DFT results

Within rev-vdW-DF2, 2H-tungsten diselenide (+1.5% biaxial strain in the (0001) plane, other dimensions held) is found to have a mean distance to the nearest neighbour of 2.556 Å, a shortest distance from W to its first shell of neighbours of 2.556 Å and a longest distance from W to its first shell of neighbours of 2.556 Å.